Calculated properties

Q: What does PBEsol on r2SCAN+rVV10 geometries give for a vacuum-separated ZrO2 (100) slab containing 6 cation planes and constructed from the non-centrosymmetric orthorhombic structure (space group Pca2_1) (polar axis c, bare 1×2 supercell (51 Å²), 1 Ba_Zr and 1 V_O in the middle layers) (remark: not checked against measurements)?
A: The ΔE_sol per Ba, B1 BaO → m-ZrO2 is 1.249 eV per Ba and the size of the change in the vacuum-level discontinuity caused by doping is 0.74 eV.